crystal	symmetry	system	method	result
ScSn	Cmcm	-	r²SCAN	lowest optical phonon at the zone centre (negative if imaginary) 71.97 cm⁻¹
Mg2HgN2	I4/mmm	-	r²SCAN	lowest optical phonon at the zone centre (negative if imaginary) 117.2 cm⁻¹
BaSrScNbO6	Cm	+1% biaxial strain in the (001) plane, other dimensions held	GGA-PBEsol	mean electronic relative permittivity 5.113; long-wavelength refractive index (mean over directions) 2.261
Yb2BiTe	R-3m	-	PBEsol+SOC	density of states within about 0.2 eV of the Fermi level 0.486 states/eV per atom